reaction SiH3N(CH3)2* → N(CH3)2* + SiH3* on Si-terminated TaSi2(10-12) precovered with 3.9 N(CH3)2 per nm², slab cell with a surface area of 1.53 nm² | harmonic transition-state theory on RPBE//rev-vdW-DF2 (remark: an adsorbed state may be short-lived; it may split as it lands; the barrier may be far too high, as the path may not begin at the reactant's lowest pose; the layer rearranges into a higher form than its reference, and a lower one may exist; a lower path, on which other bonds change too, may exist; may be too fast, as any rise to the separated fragments isn't counted; the reactant is unbound in this method, so this means little) | base-10 logarithm of the forward reaction rate constant in s⁻¹ at 200 °C: -10.7 | base-10 logarithm of the forward reaction rate constant in s⁻¹ at 300 °C: -7.1 | base-10 logarithm of the forward reaction rate constant in s⁻¹ at 400 °C: -4.6
the reaction Si3H8* → SiH3SiH2SiH2* + H* on Co/Si-terminated CoSi(100) precovered with 13.7 Si per nm², 1.17 nm² cell | harmonic transition-state theory on rev-vdW-DF2 (remark: this method missed its lab check on clean surfaces' barriers) | base-10 logarithm of the forward reaction rate constant in s⁻¹ at 200 °C: 5.6 | base-10 logarithm of the forward reaction rate constant in s⁻¹ at 300 °C: 6.7 | base-10 logarithm of the forward reaction rate constant in s⁻¹ at 400 °C: 7.4 | log10 kb (s⁻¹ per site, unit coverages) at 300 °C: -1.3 | log10 γ at 300 °C, γ = reaction probability per gas-surface collision: -5.1
reaction Ir(EtCp)(chd)* → Ir(cyclo[CH2CHCHCHCHCH])(EtCp)* + H* on Ir(111) precovered with 1.2 (EtCp) per nm², 1.61 nm² cell, chd: 1,3-cyclohexadiene | harmonic transition-state theory on RPBE//rev-vdW-DF2 (remark: may be too fast, as any rise to the separated fragments isn't counted; the reactant is unbound in this method, so this means little) | base-10 logarithm of the forward reaction rate constant in s⁻¹ at 200 °C: 11.6 | base-10 logarithm of the forward reaction rate constant in s⁻¹ at 300 °C: 12.0 | base-10 logarithm of the forward reaction rate constant in s⁻¹ at 400 °C: 12.2
H2O(a) + I(a) → HI(a) + OH(a) on Mo5Si3(110) (Si-terminated) | harmonic transition-state theory on optB88-vdW//rev-vdW-DF2 (remark: the same calculation in rev-vdW-DF2 missed its lab check on barriers) | log10 k_fwd (s⁻¹ per site, unit coverages) at 200 °C: 2.1 | log10 k_fwd (s⁻¹ per site, unit coverages) at 300 °C: 3.9 | log10 k_fwd (s⁻¹ per site, unit coverages) at 400 °C: 5.1 | log10 kb (s⁻¹ per site, unit coverages) at 300 °C: 11.8
the reaction cyclo[C(O)CHCH2CHCHCHCHCH]* + O* → cyclo[C(O)CCH2CHCHCHCHCH]* + OH* on Rh(100) | harmonic transition-state theory on RPBE//rev-vdW-DF2 | log10 k_fwd (s⁻¹ per site, unit coverages) at 200 °C: 3.0 | log10 k_fwd (s⁻¹ per site, unit coverages) at 300 °C: 4.6 | log10 k_fwd (s⁻¹ per site, unit coverages) at 400 °C: 5.8 | log10 kb (s⁻¹ per site, unit coverages) at 300 °C: 7.9
decomposition of surface-bound CH3OH to surface-bound CH2OH and H on Ru(0001) with 2.9 coadsorbed CH2CHCH2 per nm², slab cell with a surface area of 1.02 nm² | harmonic transition-state theory on r²SCAN+rVV10//rev-vdW-DF2 (remark: the same calculation in rev-vdW-DF2 missed its lab check on clean surfaces' barriers) | base-10 logarithm of the forward reaction rate constant in s⁻¹ at 200 °C: 4.6 | base-10 logarithm of the forward reaction rate constant in s⁻¹ at 300 °C: 5.7 | base-10 logarithm of the forward reaction rate constant in s⁻¹ at 400 °C: 6.4 | log10 kb (s⁻¹ per site, unit coverages) at 300 °C: 2.7
the reaction Ta(CH3)3(NH3)Cl2* → Ta(CH3)3Cl2* + NH3* on N-terminated ε-TaN(10-11) | harmonic transition-state theory on RPBE//rev-vdW-DF2 | base-10 logarithm of the forward reaction rate constant in s⁻¹ at 200 °C: 12.1 | base-10 logarithm of the forward reaction rate constant in s⁻¹ at 300 °C: 12.6 | base-10 logarithm of the forward reaction rate constant in s⁻¹ at 400 °C: 13.0 | log10 kb (s⁻¹ per site, unit coverages) at 300 °C: 0.2
the reaction C2H6* → C2H5* + H* on Al/Cu-terminated η2-CuAl(001) (axes b < c < a) | harmonic transition-state theory on rev-vdW-DF2 (remark: this method missed its lab check on barriers) | base-10 logarithm of the forward reaction rate constant in s⁻¹ at 200 °C: -1.2 | base-10 logarithm of the forward reaction rate constant in s⁻¹ at 300 °C: 1.0 | base-10 logarithm of the forward reaction rate constant in s⁻¹ at 400 °C: 2.5 | log10 kb (s⁻¹ per site, unit coverages) at 300 °C: 1.0 | log10 γ at 300 °C, γ = reaction probability per gas-surface collision: -11.0
reaction Co(iPr-dad)2* → Co(CH3CH(CH3)NCHCNCH(CH3)CH3)(iPr-dad)* + H* on Si-terminated CoSi2(111) precovered with 4.0 I per nm², 1.49 nm² cell, iPr-dad: 1,4-diisopropyl-1,4-diazabutadiene | harmonic transition-state theory on optB88-vdW//rev-vdW-DF2 (remark: the same calculation in rev-vdW-DF2 missed its lab check on clean surfaces' barriers; may be too fast, as any rise to the separated fragments isn't counted) | base-10 logarithm of the forward reaction rate constant in s⁻¹ at 200 °C: 1.8 | base-10 logarithm of the forward reaction rate constant in s⁻¹ at 300 °C: 3.7 | base-10 logarithm of the forward reaction rate constant in s⁻¹ at 400 °C: 5.1 | log₁₀ of the reaction probability per gas-surface collision at 300 °C, without blocking by the layer: -3.8
elementary step SiH4* → SiH3* + H* on the Si termination of tetragonal MoSi2(112) at 6.5 nm⁻² I precoverage, slab cell with a surface area of 1.24 nm² | harmonic transition-state theory on RPBE//rev-vdW-DF2 (remark: the surface itself rearranges; the layer has a lower arrangement that the search missed; the reactant is unbound in this method, so this means little) | base-10 logarithm of the forward reaction rate constant in s⁻¹ at 200 °C: -6.0 | base-10 logarithm of the forward reaction rate constant in s⁻¹ at 300 °C: -3.1 | base-10 logarithm of the forward reaction rate constant in s⁻¹ at 400 °C: -1.0
the reaction Si3H8* → SiH3SiH2* + SiH3* on Si-terminated NbSi2(10-12) precovered with 6.5 Br per nm², 1.53 nm² cell | harmonic transition-state theory on rev-vdW-DF2 (remark: this method missed its lab check on clean surfaces' barriers; the surface itself rearranges; an adsorbed state may be short-lived; the layer rearranges into a higher form than its reference, and a lower one may exist; only an estimate, as no saddle converged) | base-10 logarithm of the forward reaction rate constant in s⁻¹ at 200 °C: -12.8 | base-10 logarithm of the forward reaction rate constant in s⁻¹ at 300 °C: -9.0 | base-10 logarithm of the forward reaction rate constant in s⁻¹ at 400 °C: -6.3
Ru(CH3CH(CH2)CH3)Cl(CO)3* + H* → RuCl(CO)3* + CH3CH(CH3)CH3* on the Al/Ru-terminated RuAl(110) surface | harmonic transition-state theory on RPBE//rev-vdW-DF2 (remark: a ligand is bound by another atom than usual; a much lower path may exist) | log10 k_fwd (s⁻¹ per site, unit coverages) at 200 °C: -2.3 | log10 k_fwd (s⁻¹ per site, unit coverages) at 300 °C: 0.6 | log10 k_fwd (s⁻¹ per site, unit coverages) at 400 °C: 2.7
step cyclo[C(CH3)(SiI2)CHCHCHCH]* → (C5H4CH3)* + SiI2* on Si-terminated HfSi(210) (axes b < c < a) | harmonic transition-state theory on RPBE//rev-vdW-DF2 | base-10 logarithm of the forward reaction rate constant in s⁻¹ at 200 °C: 6.1 | base-10 logarithm of the forward reaction rate constant in s⁻¹ at 300 °C: 7.4 | base-10 logarithm of the forward reaction rate constant in s⁻¹ at 400 °C: 8.3 | log10 kb (s⁻¹ per site, unit coverages) at 300 °C: -1.8
reaction Pt(CH3)3(Cp)* + H* → Pt(CH3)2(Cp)* + CH4* on Si-terminated PtSi(011) (axes b < a < c) precovered with 2.5 H per nm², slab cell with a surface area of 1.58 nm² | harmonic transition-state theory on rev-vdW-DF2 (remark: this method missed its lab check on clean surfaces' barriers; may be too fast, as any rise to the separated fragments isn't counted) | log10 k_fwd (s⁻¹ per site, unit coverages) at 200 °C: 2.3 | log10 k_fwd (s⁻¹ per site, unit coverages) at 300 °C: 4.0 | log10 k_fwd (s⁻¹ per site, unit coverages) at 400 °C: 5.3
TiCl4* dissociation to TiCl3* + Cl* over I-precovered (5.9 nm⁻²), Si-terminated C54-TiSi2(111), slab cell with a surface area of 1.36 nm² | harmonic transition-state theory on optB88-vdW//rev-vdW-DF2 (remark: the same calculation in rev-vdW-DF2 missed its lab check on clean surfaces' barriers; the layer has a lower arrangement that the search missed; only an estimate, as no saddle converged; may be too fast, as any rise to the separated fragments isn't counted) | base-10 logarithm of the forward reaction rate constant in s⁻¹ at 200 °C: 6.0 | base-10 logarithm of the forward reaction rate constant in s⁻¹ at 300 °C: 7.0 | base-10 logarithm of the forward reaction rate constant in s⁻¹ at 400 °C: 7.6
AlCl3* + NiCl2* → AlCl4* + NiCl* step on the (10-11) surface of Ni2Al3 with Al termination | harmonic transition-state theory on optB88-vdW//rev-vdW-DF2 (remark: the same calculation in rev-vdW-DF2 missed its lab check on barriers) | log10 k_fwd (s⁻¹ per site, unit coverages) at 200 °C: 0.5 | log10 k_fwd (s⁻¹ per site, unit coverages) at 300 °C: 2.6 | log10 k_fwd (s⁻¹ per site, unit coverages) at 400 °C: 4.0 | log10 kb (s⁻¹ per site, unit coverages) at 300 °C: 7.6
CH3C(CH2)OH_ads → CH3C(CH)OH_ads + H_ads on aluminum-terminated NiAl(100) | harmonic transition-state theory on optB88-vdW//rev-vdW-DF2 (remark: the same calculation in rev-vdW-DF2 missed its lab check on barriers; further bonds break past the saddle) | base-10 logarithm of the forward reaction rate constant in s⁻¹ at 200 °C: -1.4 | base-10 logarithm of the forward reaction rate constant in s⁻¹ at 300 °C: 1.2 | base-10 logarithm of the forward reaction rate constant in s⁻¹ at 400 °C: 2.9 | log10 kb (s⁻¹ per site, unit coverages) at 300 °C: 2.8 | log10 γ at 300 °C, γ = reaction probability per gas-surface collision: 0.0
reaction CO* → C* + O* on Al/Cu-terminated θ-CuAl2(101) | harmonic transition-state theory on optB88-vdW//rev-vdW-DF2 (remark: the same calculation in rev-vdW-DF2 missed its lab check on barriers) | base-10 logarithm of the forward reaction rate constant in s⁻¹ at 200 °C: 7.9 | base-10 logarithm of the forward reaction rate constant in s⁻¹ at 300 °C: 8.7 | base-10 logarithm of the forward reaction rate constant in s⁻¹ at 400 °C: 9.3 | log10 γ at 300 °C, γ = reaction probability per gas-surface collision: -2.1
reaction Ni(tmeda)Cl2* → Ni(CH3N(CH2)CH2CH2N(CH3)CH3)Cl2* + H* on Ni/Si-terminated NiSi(111) precovered with 5.2 Cl per nm², 1.54 nm² cell, tmeda: tetramethylethylenediamine | harmonic transition-state theory on rev-vdW-DF2 (remark: this method missed its lab check on clean surfaces' barriers; the layer rearranges into a higher form than its reference, and a lower one may exist; the search may have missed a lower arrangement of the layer; may be too fast, as any rise to the separated fragments isn't counted) | base-10 logarithm of the forward reaction rate constant in s⁻¹ at 200 °C: -6.7 | base-10 logarithm of the forward reaction rate constant in s⁻¹ at 300 °C: -3.4 | base-10 logarithm of the forward reaction rate constant in s⁻¹ at 400 °C: -1.1 | log₁₀ of the reaction probability per gas-surface collision at 300 °C, without blocking by the layer: -11.1
dissociation of adsorbed BH2OC(CH3)(CHC(CH3)(O)) into acac* and BH2* on Mo(321), acac: acetylacetonate | harmonic transition-state theory on r²SCAN+rVV10//rev-vdW-DF2 (remark: the same calculation in rev-vdW-DF2 missed its lab check on barriers; a lower, chelated state may have been missed) | base-10 logarithm of the forward reaction rate constant in s⁻¹ at 200 °C: 8.0 | base-10 logarithm of the forward reaction rate constant in s⁻¹ at 300 °C: 8.9 | base-10 logarithm of the forward reaction rate constant in s⁻¹ at 400 °C: 9.5
reaction Al(CH3)BrCl* → Al(CH3)Cl* + Br* on Al-terminated D023-ZrAl3(110) | harmonic transition-state theory on r²SCAN+rVV10//rev-vdW-DF2 (remark: the same calculation in rev-vdW-DF2 missed its lab check on barriers) | base-10 logarithm of the forward reaction rate constant in s⁻¹ at 200 °C: 11.7 | base-10 logarithm of the forward reaction rate constant in s⁻¹ at 300 °C: 11.9 | base-10 logarithm of the forward reaction rate constant in s⁻¹ at 400 °C: 12.0 | log10 kb (s⁻¹ per site, unit coverages) at 300 °C: 11.1 | log10 γ at 300 °C, γ = reaction probability per gas-surface collision: 0.0
Zn(C2H5)2Cl(a) → Zn(C2H5)Cl(a) + C2H5(a) on the tungsten (110) surface | harmonic transition-state theory on RPBE//rev-vdW-DF2 (remark: a bond is so stretched that an adsorbate may be little more than its pieces; the path may not begin at the reactant's pose; a reactant or product has no intact minimum; further bonds break past the saddle) | base-10 logarithm of the forward reaction rate constant in s⁻¹ at 200 °C: 11.8 | base-10 logarithm of the forward reaction rate constant in s⁻¹ at 300 °C: 11.8 | base-10 logarithm of the forward reaction rate constant in s⁻¹ at 400 °C: 11.9
elementary step *BH → *B + *H on Pt(111) | harmonic transition-state theory on RPBE//rev-vdW-DF2 | base-10 logarithm of the forward reaction rate constant in s⁻¹ at 200 °C: 5.6 | base-10 logarithm of the forward reaction rate constant in s⁻¹ at 300 °C: 6.9 | base-10 logarithm of the forward reaction rate constant in s⁻¹ at 400 °C: 7.8 | log10 kb (s⁻¹ per site, unit coverages) at 300 °C: 10.5
decomposition of chemisorbed or physisorbed HfNF2 to surface-bound HfNF and F on Hf/N-terminated HfN(100) | harmonic transition-state theory on RPBE//rev-vdW-DF2 | base-10 logarithm of the forward reaction rate constant in s⁻¹ at 200 °C: 1.2 | base-10 logarithm of the forward reaction rate constant in s⁻¹ at 300 °C: 3.3 | base-10 logarithm of the forward reaction rate constant in s⁻¹ at 400 °C: 4.8 | log10 kb (s⁻¹ per site, unit coverages) at 300 °C: 4.0